Computed values

LAK on r2SCAN geometries predicts that an O atom (bonded to 1 In and 2 Ga; 2.35 Å from the defect) at an O vacancy (charge +2; the missing O was bonded to 1 In and 2 Ga; nearest metals Ga at 2.4 Å, In at 2.5 Å, Ga at 2.5 Å, Zn at 2.9 Å and Zn at 3.3 Å) in amorphous In-Ga-Zn oxide (In:Ga:Zn = 1:3:2) (remark: such values missed their lab check; a learned potential made the glass) has a NQCC C_Q for ¹⁷O of 5.19 MHz.
transition-state theory on r2SCAN+rVV10 gives the reaction Mg-O + NH3 → Mg-NH2 + H-O of one molecule with one Mg-O bond in glassy MgSiO₃ (for one 1.91 Å bond chosen for a low-energy transition state, attacked Mg bonded to 5 O, leaving O bonded to 1 Si and 2 Mg at 88° and 170° to that bond) (remark: not checked against measurements; a learned potential made the glass; other bonds change too; the search is unsure in glasses with a metal; includes the molecule's move from another atom, where it may react more easily; the attacked bond doesn't fully break; no tunnelling or back reaction) a log₁₀ k (k in s⁻¹, from the reactant complex, 400 °C) of 4.4 and a log₁₀ k (k in s⁻¹, from the reactant complex, 900 °C) of 8.1.
PBEsol on r2SCAN geometries predicts that an extra iridium atom in sp² amorphous BN (q = +1 e, Fermi level in mid-gap, arithmetic mean over the global-minimum sites of the cells) (remark: not checked against measurements; the glass is a bond-switching model; the guest binds to a flaw of the glass in some cells; the glass settled further in some cells) has an E_sol vs. bulk Ir of 2.91 eV and a dissolution energy with respect to a free Ir atom of -5.46 eV.
r2SCAN ΔSCF predicts that a Zn atom (neighbours O at 1.83, 1.85 and 1.88 Å; nearest metal Zn at 2.79 Å; 2.27 Å from the defect) at an O vacancy (charge +2; the missing O was bonded to 2 In and 2 Zn; nearest metals Zn at 2.3 Å, Zn at 2.4 Å, In at 2.5 Å, In at 2.6 Å and Zn at 2.9 Å) in a-In-Zn-O (cation ratio In:Zn = 1:3) (remark: not checked against measurements; a learned potential made the glass; without the cell's charged background, about 0.2 eV higher per unit of positive charge) has a Zn 2p XPS binding energy shift vs. the mean over Zn atoms in the defect-free film of 0.78 eV.